Calculated properties

Q: What does r2SCAN+rVV10 give for monoclinic La6RhSe5 (C2/m, #12)?
A: The bare intraband plasma frequency ħω_p is 1.87 eV, the unscreened plasma energy (minimum over polarisation directions) is 1.76 eV, the lowest plasmon energy ħω_pl is 11.61 eV, the solar absorptance of an opaque sample is 57 %, the luminous transmittance of a 10 nm thick film is 66 % and the spectral extent of optical hyperbolicity is 0.00 eV.

Task: estimate the r2SCAN+rVV10 result for orthorhombic Bi4In3Mg4 (Immm, #71).
Answer: bare intraband plasma frequency ħω_p 3.44 eV, unscreened plasma energy (minimum over polarisation directions) 2.82 eV, lowest plasmon energy ħω_pl 12.18 eV, solar absorptance of an opaque sample 39 %, luminous transmittance of a 10 nm thick film 15 % and spectral extent of optical hyperbolicity 0.00 eV